Simulation summary

compound, symmetry, case, theory, remark, result, experiment
KLiCrO4, "I-4, #82", "(100) facet, film 11.0 angstroms in thickness", HSE12s, -, E_vac − E_CBM 2.58 eV, -
Sn2Ge2Si3, Cm, "Ga substituting for Si (site 4 of 6), 1 in 18", r²SCAN+rVV10, -, theoretical highest occupied to lowest unoccupied eigenvalue gap 0.000 eV, -
Sc3GeTe2, "C2/c, #15", "substitutional silicon on the germanium site, substitution level 1/6", LDA, -, electronic DOS in a window of about ±0.4 eV centered on the Fermi energy 0.420 states/eV per atom, -
Fe3CoPtNi, "P4mm, #99", "(110) facet, film 5.6 angstroms in thickness", PBEsol, -, theoretical E_gap 0.00 eV, -
Hf5C4N, "C2/m, #12", "(100) facet, film 14.1 angstroms in thickness", r²SCAN+D3(BJ), -, theoretical E_gap 0.00 eV, -
CaZn2TeO6, "R3, #146", -, HSE06, -, lattice constant a 5.331 Å; length of lattice vector c 14.43 Å, -
Ti3Co5, "Pbam, #55", "neutral vacancy on the titanium sublattice (10-fold site), 32-atom cell, Ti-rich growth conditions", PBEsol, -, E_form 2.97 eV, -
Nb2WS6, C2/m, -, HSE06+D3(BJ), -, theoretical E_gap 0.00 eV, -
La2H5, "I41/amd, #141", "(110) facet, film 7.8 angstroms in thickness", LDA, -, workfunction 2.28 eV, -
Ta2MoFe, "Fm-3m, #225", -, LDA, -, theoretical E_gap 0.00 eV, -
Sr4Bi2Sb, "I-42d, #122", "neutral vacancy on the antimony sublattice, 28-atom host supercell", HSE06, -, electronic DOS in a window of about ±0.4 eV centered on the Fermi energy 0.350 states/eV per atom, -
SrRuAlO6, "P312, #149", "neutral vacancy on the oxygen sublattice, 27-atom host supercell", Hartree-Fock, -, total spin magnetic moment of the cell 7 Bohr magnetons; max. atomic spin moment m_s 2.153 Bohr magnetons, -
Ca3PdIn3Ge2, P31m, "Al substituting for Ge, 1 in 6", r²SCAN, -, lattice constant a 7.356 Å; length of lattice vector c 4.447 Å; average nearest-neighbor distance at the 9-coordinate dopant site 3.060 Å; volume change per atom 0.736 %, -
Sc2Zr3N4, "P-3m1, #164", -, PBEsol, -, atomic volume 12.8 Å^3/atom, -
ZrCoGe, "Pnma, #62", "(001) facet, film 3.6 angstroms in thickness", PBEsol, -, workfunction 3.68 eV, -
Mn2ZnC, "P63/mmc, #194", -, LDA, doubtful: it includes the strain energy of another functional's geometry, E_form -0.03 eV per atom, -
W2MoN3, "P-6m2, #187", "neutral antisite tungsten on the molybdenum sublattice, 24-site supercell, all Δμ = 0 relative to the elemental phases", PBEsol, -, E_form 0.49 eV, -
Ba4SSe3, R-3m, -, PET-MAD-S 1.6 (machine-learned potential), without LO-TO splitting, highest-frequency Γ mode without LO–TO splitting 218 cm-1, -
LaZnAs2, "P4/nmm, #129", -, SevenNet-l3i5 (machine-learned potential), -, wavenumber of the lowest-lying optical phonon at the Brillouin zone centre (negative if imaginary) -81.36 cm-1, -
FeCuAl, "P4/nmm, #129", "(100) facet, film 5.8 angstroms in thickness", HSE06, -, net magnetization 0.96 μB/atom, -
Ga2Al3BSb4As2, "Cm, #8", -, MACE-MPA-0 (machine-learned potential), -, G_Hill 25.62 GPa; Hill-averaged Young's modulus 66.85 GPa; highest zone-center phonon frequency of the computed cell 406.1 cm-1; mixing energy relative to Ga2Al3BAs6 and Ga2Al3BSb6 in the Cm structure 24.04 meV atom⁻¹; Poisson's ratio from the Hill-averaged bulk and shear moduli 0.304; Vickers hardness predicted by an empirical model 3.869 GPa, -
VMoC, "P3m1, #156", "(11-20) facet, film 4.4 angstroms in thickness", HSE06, -, theoretical E_gap 0.00 eV, "bulk VMoC (hexagonal): band gap 0 eV (a metal, no gap)"
C16 Al2Cu, -, "(101) facet, film 9.4 angstroms in thickness", PET-OMat-S (machine-learned potential), -, surface energy σ 1.06 J m-2, -
Ga5PAs2Sb2, "Cm, #8", -, r²SCAN, -, E_form -0.34 eV per atom, -